Computed values

bare Rh(111) slab, surface Rh atom (bonded to 9 Rh, and to N of the adsorbate; 0.1 Å above the adsorbate-free surface's top heavy atom; one of 3 alike) beside intact adsorbed NH, at a coverage of 1.01/nm² / RPBE ΔSCF on r2SCAN+rVV10 geometries / Rh 3d5/2 binding energy (referenced to the Fermi level, calibrated to one measured line): 307.12 eV / Rh 3d5/2 core-level shift with respect to the substrate line: -0.10 eV